DFT results

According to r2SCAN with spin–orbit coupling, holes in ZnGeN2 (P21/c) has a Seebeck coefficient S at T = 600 K and doping concentration 1e+18 cm⁻³ of 720 uV/K, a Seebeck coefficient S at T = 600 K and doping concentration 1e+19 cm⁻³ of 521 uV/K, a Seebeck coefficient S at T = 600 K and doping concentration 1e+20 cm⁻³ of 325 uV/K and a Seebeck coefficient S at T = 600 K and doping concentration 1e+21 cm⁻³ of 146 uV/K.

At the r2SCAN with spin–orbit coupling level, p-type conduction in Ba2Y2O5 (P4/mmm) shows a Seebeck coefficient S at T = 600 K and doping concentration 1e+18 cm⁻³ of 706 uV/K, a Seebeck coefficient S at T = 600 K and doping concentration 1e+19 cm⁻³ of 508 uV/K, a Seebeck coefficient S at T = 600 K and doping concentration 1e+20 cm⁻³ of 315 uV/K and a Seebeck coefficient S at T = 600 K and doping concentration 1e+21 cm⁻³ of 166 uV/K.

At the r2SCAN with spin–orbit coupling level, negative charge carriers (e⁻) in Y2MgZrO6 (P2_1/c) shows a Seebeck coefficient S at T = 600 K and doping concentration 1e+18 cm⁻³ of -637 uV/K, a Seebeck coefficient S at T = 600 K and doping concentration 1e+19 cm⁻³ of -439 uV/K, a Seebeck coefficient S at T = 600 K and doping concentration 1e+20 cm⁻³ of -248 uV/K and a Seebeck coefficient S at T = 600 K and doping concentration 1e+21 cm⁻³ of -97 uV/K.

According to r2SCAN with spin–orbit coupling, p-type conduction in Si2TeSe3 (Cm) has a Seebeck coefficient S at T = 600 K and doping concentration 1e+18 cm⁻³ of 702 uV/K, a Seebeck coefficient S at T = 600 K and doping concentration 1e+19 cm⁻³ of 503 uV/K, a Seebeck coefficient S at T = 600 K and doping concentration 1e+20 cm⁻³ of 307 uV/K and a Seebeck coefficient S at T = 600 K and doping concentration 1e+21 cm⁻³ of 120 uV/K.

According to r2SCAN with spin–orbit coupling, negative charge carriers (e⁻) in AgScP2S6 (P-31c) has a Seebeck coefficient S at T = 600 K and doping concentration 1e+18 cm⁻³ of -777 uV/K, a Seebeck coefficient S at T = 600 K and doping concentration 1e+19 cm⁻³ of -579 uV/K, a Seebeck coefficient S at T = 600 K and doping concentration 1e+20 cm⁻³ of -380 uV/K and a Seebeck coefficient S at T = 600 K and doping concentration 1e+21 cm⁻³ of -176 uV/K.

According to hybrid DFT (HSE06), negative charge carriers (e⁻) in Cs2NaHoCl6 (Fm-3m) has a Seebeck coefficient S at T = 600 K and doping concentration 1e+18 cm⁻³ of -736 uV/K, a Seebeck coefficient S at T = 600 K and doping concentration 1e+19 cm⁻³ of -538 uV/K, a Seebeck coefficient S at T = 600 K and doping concentration 1e+20 cm⁻³ of -342 uV/K and a Seebeck coefficient S at T = 600 K and doping concentration 1e+21 cm⁻³ of -159 uV/K.

According to r2SCAN with spin–orbit coupling, holes in Ca4Ta2O9 (P-3c1) (remark: The holes are so heavy that they may hop rather than move in bands, which the calculation assumes) has a Seebeck coefficient S at T = 600 K and doping concentration 1e+18 cm⁻³ of 833 uV/K, a Seebeck coefficient S at T = 600 K and doping concentration 1e+19 cm⁻³ of 635 uV/K, a Seebeck coefficient S at T = 600 K and doping concentration 1e+20 cm⁻³ of 436 uV/K and a Seebeck coefficient S at T = 600 K and doping concentration 1e+21 cm⁻³ of 234 uV/K.

According to r2SCAN with spin–orbit coupling, negative charge carriers (e⁻) in Ag3VS4 (Pmn2_1) (remark: The undoped crystal's own electrons and holes change the coefficient by 10 μV/K or more up to 10¹⁸ per cm³ at 600 K and up to 10¹⁹ at 900 K, and the second set's often at heavier doping and lower temperature too. Those values, of which some even have their sign reversed, hang on the gap, and on giving electrons and holes the same relaxation time. r2SCAN usually makes a gap too narrow. HSE06 gives these bands a gap of 1.38 eV) has a Seebeck coefficient S at T = 600 K and doping concentration 1e+18 cm⁻³ of -694 uV/K, a Seebeck coefficient S at T = 600 K and doping concentration 1e+19 cm⁻³ of -565 uV/K, a Seebeck coefficient S at T = 600 K and doping concentration 1e+20 cm⁻³ of -367 uV/K and a Seebeck coefficient S at T = 600 K and doping concentration 1e+21 cm⁻³ of -168 uV/K.

According to HSE06 with spin–orbit coupling, electrons in Ag2GaAlO4 (I-4) has a Seebeck coefficient S at T = 600 K and doping concentration 1e+18 cm⁻³ of -442 uV/K, a Seebeck coefficient S at T = 600 K and doping concentration 1e+19 cm⁻³ of -248 uV/K and a Seebeck coefficient S at T = 600 K and doping concentration 1e+20 cm⁻³ of -90 uV/K.

At the r2SCAN with spin–orbit coupling level, p-type conduction in Na5WO4N (Cmc2_1) (remark: The holes are so heavy that they may hop rather than move in bands, which the calculation assumes) shows a Seebeck coefficient S at T = 600 K and doping concentration 1e+18 cm⁻³ of 880 uV/K, a Seebeck coefficient S at T = 600 K and doping concentration 1e+19 cm⁻³ of 681 uV/K, a Seebeck coefficient S at T = 600 K and doping concentration 1e+20 cm⁻³ of 483 uV/K and a Seebeck coefficient S at T = 600 K and doping concentration 1e+21 cm⁻³ of 287 uV/K.

At the HSE06 with spin–orbit coupling level, negative charge carriers (e⁻) in Ba4SrO5 (I4/m) shows a Seebeck coefficient S at T = 600 K and doping concentration 1e+18 cm⁻³ of -606 uV/K, a Seebeck coefficient S at T = 600 K and doping concentration 1e+19 cm⁻³ of -408 uV/K, a Seebeck coefficient S at T = 600 K and doping concentration 1e+20 cm⁻³ of -217 uV/K and a Seebeck coefficient S at T = 600 K and doping concentration 1e+21 cm⁻³ of -65 uV/K.

According to HSE06 with spin–orbit coupling, negative charge carriers (e⁻) in pyrite-type PbO2 (remark: Its coefficient falls faster with doping than any band allows, so the sums have failed) has a Seebeck coefficient S at T = 600 K and doping concentration 1e+18 cm⁻³ of -21 uV/K, a Seebeck coefficient S at T = 600 K and doping concentration 1e+19 cm⁻³ of -28 uV/K and a Seebeck coefficient S at T = 600 K and doping concentration 1e+20 cm⁻³ of -41 uV/K.

According to HSE06 with spin–orbit coupling, negative charge carriers (e⁻) in La2Zr2O7 (C2/m) has a Seebeck coefficient S at T = 600 K and doping concentration 1e+18 cm⁻³ of -498 uV/K, a Seebeck coefficient S at T = 600 K and doping concentration 1e+19 cm⁻³ of -302 uV/K and a Seebeck coefficient S at T = 600 K and doping concentration 1e+20 cm⁻³ of -127 uV/K.

At the r2SCAN with spin–orbit coupling level, p-type conduction in Mo2SeS3 (P3m1) (remark: The undoped crystal's own electrons and holes change the coefficient by 10 μV/K or more up to 10¹⁹ per cm³ at 900 K, and the second set's often at heavier doping and lower temperature too. Those values hang on the gap, and on giving electrons and holes the same relaxation time. r2SCAN usually makes a gap too narrow. HSE06 gives these bands a gap of 1.16 eV) shows a Seebeck coefficient S at T = 600 K and doping concentration 1e+18 cm⁻³ of 552 uV/K, a Seebeck coefficient S at T = 600 K and doping concentration 1e+19 cm⁻³ of 359 uV/K, a Seebeck coefficient S at T = 600 K and doping concentration 1e+20 cm⁻³ of 172 uV/K and a Seebeck coefficient S at T = 600 K and doping concentration 1e+21 cm⁻³ of 60 uV/K.

According to HSE06 with spin–orbit coupling, p-type conduction in Mg2P2Se6 (R-3) has a Seebeck coefficient S at T = 600 K and doping concentration 1e+18 cm⁻³ of 685 uV/K, a Seebeck coefficient S at T = 600 K and doping concentration 1e+19 cm⁻³ of 486 uV/K, a Seebeck coefficient S at T = 600 K and doping concentration 1e+20 cm⁻³ of 288 uV/K and a Seebeck coefficient S at T = 600 K and doping concentration 1e+21 cm⁻³ of 103 uV/K.

At the HSE06 with spin–orbit coupling level, negative charge carriers (e⁻) in In2Te3 (Cc) shows a Seebeck coefficient S at T = 600 K and doping concentration 1e+18 cm⁻³ of -355 uV/K, a Seebeck coefficient S at T = 600 K and doping concentration 1e+19 cm⁻³ of -188 uV/K, a Seebeck coefficient S at T = 600 K and doping concentration 1e+20 cm⁻³ of -139 uV/K and a Seebeck coefficient S at T = 600 K and doping concentration 1e+21 cm⁻³ of -91 uV/K.

At the HSE06 with spin–orbit coupling level, electrons in Sr2ScNbO6 (P21/c) shows a Seebeck coefficient S at T = 600 K and doping concentration 1e+18 cm⁻³ of -716 uV/K, a Seebeck coefficient S at T = 600 K and doping concentration 1e+19 cm⁻³ of -518 uV/K, a Seebeck coefficient S at T = 600 K and doping concentration 1e+20 cm⁻³ of -325 uV/K and a Seebeck coefficient S at T = 600 K and doping concentration 1e+21 cm⁻³ of -147 uV/K.

According to r2SCAN with spin–orbit coupling, p-type conduction in anti-Ruddlesden-Popper Ca4Sb2O has a Seebeck coefficient S at T = 600 K and doping concentration 1e+18 cm⁻³ of 525 uV/K, a Seebeck coefficient S at T = 600 K and doping concentration 1e+19 cm⁻³ of 329 uV/K, a Seebeck coefficient S at T = 600 K and doping concentration 1e+20 cm⁻³ of 151 uV/K and a Seebeck coefficient S at T = 600 K and doping concentration 1e+21 cm⁻³ of 46 uV/K.

According to HSE06 with spin–orbit coupling, negative charge carriers (e⁻) in Sn6SiO8 (F-43m) has a Seebeck coefficient S at T = 600 K and doping concentration 1e+18 cm⁻³ of -607 uV/K, a Seebeck coefficient S at T = 600 K and doping concentration 1e+19 cm⁻³ of -409 uV/K, a Seebeck coefficient S at T = 600 K and doping concentration 1e+20 cm⁻³ of -218 uV/K and a Seebeck coefficient S at T = 600 K and doping concentration 1e+21 cm⁻³ of -67 uV/K.

According to r2SCAN with spin–orbit coupling, p-type conduction in K3Y(BO3)2 (Pnnm) has a Seebeck coefficient S at T = 600 K and doping concentration 1e+18 cm⁻³ of 703 uV/K, a Seebeck coefficient S at T = 600 K and doping concentration 1e+19 cm⁻³ of 505 uV/K, a Seebeck coefficient S at T = 600 K and doping concentration 1e+20 cm⁻³ of 308 uV/K and a Seebeck coefficient S at T = 600 K and doping concentration 1e+21 cm⁻³ of 126 uV/K.

At the HSE06 with spin–orbit coupling level, negative charge carriers (e⁻) in BiCuOTe (P4/nmm) shows a Seebeck coefficient S at T = 600 K and doping concentration 1e+18 cm⁻³ of -71 uV/K, a Seebeck coefficient S at T = 600 K and doping concentration 1e+19 cm⁻³ of -191 uV/K, a Seebeck coefficient S at T = 600 K and doping concentration 1e+20 cm⁻³ of -184 uV/K and a Seebeck coefficient S at T = 600 K and doping concentration 1e+21 cm⁻³ of -70 uV/K.

According to r2SCAN with spin–orbit coupling, negative charge carriers (e⁻) in K2SrCr2O8 (R-3m) has a Seebeck coefficient S at T = 600 K and doping concentration 1e+18 cm⁻³ of -802 uV/K, a Seebeck coefficient S at T = 600 K and doping concentration 1e+19 cm⁻³ of -603 uV/K, a Seebeck coefficient S at T = 600 K and doping concentration 1e+20 cm⁻³ of -405 uV/K and a Seebeck coefficient S at T = 600 K and doping concentration 1e+21 cm⁻³ of -207 uV/K.

According to r2SCAN with spin–orbit coupling, negative charge carriers (e⁻) in W3MoTe2Se6 (P-6m2) (remark: The undoped crystal's own electrons and holes change the coefficient by 10 μV/K or more up to 10¹⁹ per cm³ at 900 K, and the second set's often at heavier doping and lower temperature too. Those values hang on the gap, and on giving electrons and holes the same relaxation time. r2SCAN usually makes a gap too narrow. HSE06 gives these bands a gap of 1.08 eV) has a Seebeck coefficient S at T = 600 K and doping concentration 1e+18 cm⁻³ of -672 uV/K, a Seebeck coefficient S at T = 600 K and doping concentration 1e+19 cm⁻³ of -482 uV/K, a Seebeck coefficient S at T = 600 K and doping concentration 1e+20 cm⁻³ of -286 uV/K and a Seebeck coefficient S at T = 600 K and doping concentration 1e+21 cm⁻³ of -109 uV/K.

At the r2SCAN with spin–orbit coupling level, electrons in BaMoO4 (I41/amd) shows a Seebeck coefficient S at T = 600 K and doping concentration 1e+18 cm⁻³ of -601 uV/K, a Seebeck coefficient S at T = 600 K and doping concentration 1e+19 cm⁻³ of -403 uV/K, a Seebeck coefficient S at T = 600 K and doping concentration 1e+20 cm⁻³ of -213 uV/K and a Seebeck coefficient S at T = 600 K and doping concentration 1e+21 cm⁻³ of -68 uV/K.